compound, symmetry, method, result
Rb2CeU2Se6, C2/m, r2SCAN+rVV10, absolute value of the spin moment μS at the Ce site (SOC included) 1.02 μB; absolute value of the spin moment μS at the U site (SOC included) 2.21 μB; total ms (with SOC) 5.76 μB per formula unit
MgNiP4O12, C2/c, r2SCAN+U, energy above hull (E_hull) 0.0 meV atom⁻¹; D_calc 3.16 g/cm^3
NaCd2AlSe4, I-42m, r2SCAN+rVV10, "electron effective mass for density of states calculations 0.17 mₑ; 300 K effective density of conduction-band states NC 1.8e+18 cm⁻³; E_CB2 − E_CB1 1.64 eV; mh 0.86 mₑ; m*_DOS,h 1.7 mₑ; Nv at room temperature 5.5e+19 cm⁻³"
Ni7Au, Fm-3m, r²SCAN, electronic density of states N(EF) with SO coupling 1.21 per eV per atom
Bi2InO4Br, P4/mmm, r²SCAN, Bi 6s electron count per atom (filled states) 1.7; occupied Bi 6s band center relative to the valence band maximum -8.51 eV; Bi 6p electron count per atom (filled states) 1.5; occupied Bi 6p band center relative to the valence band maximum -3.54 eV; In 5s electron count per atom (filled states) 0.6; occupied In 5s band center relative to the valence band maximum -5.16 eV
CaCu2GeSi, I4mm, r²SCAN, position of the reflectivity dip 570 nm; reflectivity at the dip wavelength 33 %
HfTiCoRh, F-43m, r²SCAN, reflectivity for light of wavelength 450 nm 45 %; reflectivity for light of wavelength 550 nm 45 %; reflectivity for light of wavelength 633 nm 49 %; reflectivity for light of wavelength 650 nm 48 %
Fr2GdAgCl6, Fm-3m, HSE, calculated direct band gap 5.43 eV; calculated band gap in the presence of spin-orbit coupling 4.96 eV
TiNbWZn, P4mm, r²SCAN, titanium 3d density of states at the Fermi energy per eV per titanium atom 0.86; niobium 4d density of states at the Fermi energy per eV per niobium atom 1.12; tungsten 5d density of states at the Fermi energy per eV per tungsten atom 0.76; zinc 3d density of states at the Fermi energy per eV per zinc atom 0.023
MgMnAsO6, P-31c, r2SCAN+U, Mn magnetic moment 2.53 μB; O magnetic moment -0.14 μB
V8Ga4CN3, P-3m1, r²SCAN, bulk modulus of elasticity 146 GPa
SnNbF6, C2/m, HSE, max. abs. magnetic moment per Nb atom (within atomic spheres) 0.50 μB